Computed values

HfTe2Se (Pm, no. 6) | optB86b-vdW (remark: doubtful: it includes the strain energy of another functional's geometry) | energy of mixing from HfTe3 and HfSe3 in the P-1 structure: 18.69 meV/atom
BaPt2In (R-3m), (11-20) surface, 9.3 Å film | r²SCAN (remark: doubtful) | density of states within about 0.2 eV of the Fermi level: 0.402 states/eV per atom
BiBO3 (P2_1/c, no. 14), P-on-O substitution (PO) (site 1 of 3), 1-in-24 replacement | HSE06 | lattice constant a: 6.908 Å | lattice constant b: 5.116 Å | lattice constant c: 8.389 Å | mean distance from the doped site to its nearest neighbour: 1.919 Å | change in volume per atom: 4.978 %
CdTe (Pmmn, no. 59), (100) surface plane, d_slab = 11.5 Å | r²SCAN+SOC (remark: doubtful: it includes the strain energy of another functional's geometry) | surface energy: 0.24 J/m²
In2Ga2Al3P7 (R3m, no. 160), neutral P vacancy (VP) (site 4 of 7), supercell of 42 atoms | HSE06 (remark: doubtful: a missing or small moment may come from starting with too little spin, or none) | calculated widest gap near the Fermi level: 0.346 eV | calculated gap between filled and empty levels: 0.000 eV | net spin moment of the cell: 0.000 μB | largest spin moment on one atom: 0.000 μB
MnNi5, slab model of the (10-10) surface, ~7 Å thick ({11-20} of the parent hexagonal lattice), outermost Ni replaced by Pt | r²SCAN | density of states within about 0.2 eV of the Fermi level: 1.030 states/eV per atom | spin polarisation near the Fermi level: -55.94 % | largest spin moment on one atom: 3.703 μB
HfZrNb2Si2 (I4mm, no. 107), (100) surface plane, d_slab = 3.8 Å | vdW-DF3-opt1 (remark: doubtful: it includes the strain energy of another functional's geometry) | surface energy: 2.53 J/m²
V6Ge2P (P31m, no. 157), neutral vanadium vacancy (Vac_V) (13-fold site), supercell of 27 atoms | HSE06 | density of states within about 0.4 eV of the Fermi level: 0.586 states/eV per atom